First-principles data

SrN2 (strontium pernitride) (No. 139); DFT (r2SCAN); maximum local moment m_max 0.27 Bohr magnetons; saturation magnetization 0.00 T; absolute value of the spin polarization at EF 0.0 %; energy advantage of parallel spin alignment over the best alternative arrangement -65 meV per magnetic atom
Zn-doped GaSb (10^19.95 cm⁻³) grown at 700 °C with an anion share of 1; VASP (PBEsol with hybrid band edges) (remark: in holes, at the solubility limit); doping limit in cm⁻³ (log10) 20.49